Simulation summary

transition-state theory on rev-vdW-DF2//r2SCAN+rVV10 (no better than guessing on published processes) gives the initial uptake of RuO4 after the inhibitor acetic acid (100 Pa; a layer with a one-molecule gap in each cell wherever it stays, which leaves SiOCH with none) on Ru(0001) (bare) versus SiOCH, represented by methylated amorphous SiO2 with 2.8 Si–CH3 and 1.4 OH per nm² (10 Pa precursor partial pressure) (remark: this method missed its lab check on sticking probabilities; first steps on ideal surfaces, not a film's selectivity; one patch of a glass that a learned potential made; the slab may have a lower form; this approach missed its lab check on selectivity; uptake on Ru(0001) is rough; uptake on SiOCH may be too low) a log10 of the Ru(0001)/SiOCH uptake rate ratio at 150 °C of 13.8, a log10 of the Ru(0001)/SiOCH uptake rate ratio at 250 °C of 11.9 and a log10 of the Ru(0001)/SiOCH uptake rate ratio at 350 °C of 10.6.